First-principles data

Task: estimate the r2SCAN+rVV10 result for C3H5N5 (P21/c).
Answer: formation energy 0.08 eV/atom

Task: estimate the r2SCAN+rVV10 result for Hf4InS8 (R-3m).
Answer: states at the Fermi level 0.31 per eV per atom

Task: estimate the r2SCAN meta-GGA result for AlKH4 (I41/a).
Answer: hole mass (in the ab plane) 2.1 m_e and hole mass (along c) 1.9 m_e

Q: What does r2SCAN meta-GGA give for Ho2SiO4S (Pbcm)?
A: The mean Bader basin volume (Ho) is 13.3 Å³, the mean Bader basin volume (Si) is 2.7 Å³, the mean Bader basin volume (O) is 13.2 Å³ and the mean Bader basin volume (S) is 27.1 Å³.

Task: estimate the r2SCAN+rVV10 result for Ag2GeSiSe4 (Pmn21).
Answer: mean Bader basin volume (Ag) 22.5 Å³, mean Bader basin volume (Ge) 22.0 Å³, mean Bader basin volume (Si) 9.0 Å³ and mean Bader basin volume (Se) 30.1 Å³

Task: estimate the r2SCAN meta-GGA result for Zr2Rh3Si (R-3m).
Answer: plasma frequency 4.46 eV, rms Fermi velocity 4.81 ×10⁵ m/s, resistivity times mean free path 12.7 ×10⁻¹⁶ Ω m², lowest plasma frequency 3.66 eV, highest plasma frequency 5.74 eV and resistivity times mean free path along best axis 8.39 ×10⁻¹⁶ Ω m²

Task: estimate the r2SCAN meta-GGA result for PtRu2 (P-3m1).
Answer: states at the Fermi level 0.97 per eV per atom

Task: estimate the r2SCAN meta-GGA result for NdZnAsO (P4/nmm).
Answer: quadrupole coupling size (As) 0.576 MHz, highest NQR line (As) 0.288 MHz, field gradient Vzz (O) 0.67 ×10²¹ V/m², field gradient's asymmetry (O) 0.00, quadrupole coupling size (O) 0.415 MHz and highest NQR line (O) 0.124 MHz

Q: What does r2SCAN meta-GGA give for FeMnTiHf (F-43m)?
A: The interband ε2 (0.5 eV) is 30, the interband ε2 (0.75 eV) is 22, the interband ε2 (1 eV) is 23, the interband ε2 (1.25 eV) is 15, the interband ε2 (1.5 eV) is 12 and the interband ε2 (2 eV) is 13.

Q: What does r2SCAN meta-GGA give for Sr3Mg7Sn4 (C2/m)?
A: The formation energy is -0.45 eV/atom.

Q: What does r2SCAN meta-GGA give for Sc6C2SeS3 (C2/m)?
A: The volume is 16.6 Å³/atom.

Task: estimate the r2SCAN meta-GGA result for Zn5RhTi6 (Immm).
Answer: states at the Fermi level 0.55 per eV per atom

Q: What does r2SCAN meta-GGA give for Co3Fe (Imma)?
A: The electrons per atom (filled shells, Fe 3d) is 6.7, the band centre from the Fermi level (filled shells, Fe 3d) is -3.42 eV, the electrons per atom (filled shells, Co 3d) is 7.7 and the band centre from the Fermi level (filled shells, Co 3d) is -3.15 eV.

Q: What does r2SCAN meta-GGA give for TlPrSe2O6 (C2/c)?
A: The hole mass (at 4° from a) is 2.0 m_e, the hole mass (along b) is 2.1 m_e and the hole mass (at 4° from the normal to the ab plane) is 21 m_e.

Q: What does r2SCAN shifted to the HSE06 gap give for PtHgTeO6 (P-31c)?
A: The refractive index at 589 nm (across c) is 2.50 and the refractive index at 589 nm (along c) is 2.28.

Task: estimate the r2SCAN meta-GGA result for In3Ti3Zr2 (Immm).
Answer: resistivity times mean free path along worst axis 37.4 ×10⁻¹⁶ Ω m²